Simulation summary

With TPSS, we obtain for GaB3N3Sb (#25) a DOS within ~0.2 eV of EF of 0.124 states/eV per atom.

Calculations on Pd (#225) with WC yield a DOS within ~0.2 eV of EF of 2.258 states/eV per atom and an average vF of 2.783 10⁵ m/s.

With GGA-PBEsol, we obtain for LiIrGa2 (#225) ((001) biaxial strain, ε∥ = +3%, ε⊥ = 0) a DOS within ~0.2 eV of EF of 0.427 states/eV per atom, an average vF of 7.618 10⁵ m/s, a strain energy Es of 20.38 meV/atom and a ⟨σ∥⟩ (tension positive) of 7.468 GPa.

With GGA-PBE, we obtain for HfZrVTe6 (#156) (+4.5% [1-100] uniaxial strain, lateral dimensions fixed) a DOS within ~0.2 eV of EF of 0.476 states/eV per atom, a spin polarization ratio near the Fermi energy of 41.71 % and a largest local spin magnetic moment μ_spin of 2.021 μB.

With LDA, we obtain for La2Ge (P63/mmc) a DOS within ~0.2 eV of EF of 1.371 states/eV per atom.

Calculations on YScPb (#139) (-0.75% (001) biaxial strain) with r²SCAN yield a DOS within ~0.2 eV of EF of 1.178 states/eV per atom, a strain energy Es of 1.346 meV/atom and a ⟨σ∥⟩ (tension positive) of -1.095 GPa.

Calculations on YAs (#225) (cell parameters taken from YSb) with GGA-PBEsol yield a DOS within ~0.2 eV of EF of 0.101 states/eV per atom.

With GGA-PBEsol, we obtain for PtIrAl (P3m1) (on the lattice of PtCuAl) a DOS within ~0.2 eV of EF of 0.360 states/eV per atom and an average vF of 7.189 10⁵ m/s.